First-principles data

Calculations on MgO3Zn2 (Cm, No. 8) with GGA-PBE yield a volume per atom of 12.3 Å³ per atom.
Calculations on Cu_i (q = 0) in SSeW (P-3m1, No. 164) (biaxially strained by +1.5% in the (0001) plane (ordered-cell indices), supercell of 24 atoms, chemical potentials of the pure elements) with PBE+D3(BJ) yield an energy of formation of 1.72 eV.
With GGA-PBE, we obtain for a (101)-oriented dicobalt boride surface (I4/mcm, No. 140) (7.9 Å slab) a work function φ of 4.43 eV.
With GGA-PBE, we obtain for FeGa2N2Ni5 (I4/mmm, No. 139) (remark: doubtful) an enthalpy of mixing ΔH_mix from the Pm-3m end members Fe3GaN and Ni3GaN of -16.88 meV/atom.
Calculations on AgAlSSe (Cc) with PBE0@PBE yield a calculated VBM–CBM gap of 3.24 eV.
With GGA-PBEsol, we obtain for the (100) surface of beta-AlGaO3 (C2/m) (17.7 Å film) an ionization potential (IP) of 6.90 eV.
Calculations on GaAl (Aem2) with PET-OMat-S (machine-learned potential) yield a volume per atom of 20.0 Å³ per atom.
With r²SCAN, we obtain for GeO4Si (P63, No. 173) a volume per atom of 16.4 Å³ per atom.
With PET-OMAD-S (machine-learned potential), we obtain for a (10-10)-oriented δ-AuSn surface (7.6 Å slab) a surface formation energy of 0.65 J m-2.
With PET-OMat-S (machine-learned potential), we obtain for a (001)-oriented B31 nickel monosilicide surface (8.5 Å slab) a surface formation energy of 1.81 J m-2.
With r²SCAN, we obtain for a (10-10)-oriented N3NbTa2 surface (P-62c, No. 190) (9.0 Å slab) a near-Fermi-level density of states (DOS, window half-width ≈ 0.2 eV) of 0.428 states/eV per atom.
Calculations on the (100) surface of InGa2PSb2 (I-4m2) (6.4 Å film) with GGA-PBEsol yield a mean distance to the closest neighbouring atom of 2.547 angstrom, a slab thickness between the outermost nuclei of 5.084 angstrom and a separation of the closest pair of atoms of 2.338 angstrom.
With GGA-PBEsol, we obtain for stannite copper cobalt tin sulphide a largest local magnetic moment (spin contribution) of 1.786 Bohr magnetons.
Calculations on C3HfNbTa (I4mm, No. 107) with GGA-PBEsol yield a near-Fermi-level density of states (DOS, window half-width ≈ 0.2 eV) of 0.308 states/eV per atom, a Hill-averaged shear modulus G_H of 217.9 GPa, a polycrystalline Young's modulus (Hill) of 527.7 GPa, an elastic tensor component C11 of 573.8 GPa, an elastic tensor component C12 of 215.1 GPa and an elastic tensor component C13 of 119.7 GPa.
With GGA-PBE, we obtain for O substituting for P in a sheet of P (under +0.8% of biaxial strain in its plane, 1 in 32) a substitution energy of -0.40 eV.
Calculations on H4Pb2CuO4BrCl (P4mm) with PBE+U yield a magnetic moment per atom of 0.08 μB/atom.